1. trigonal Ca1 Cl6 Cs1 Sb1 (11-20) surface (#149), 3.5 Å slab: r2SCAN electron affinity 4.02 eV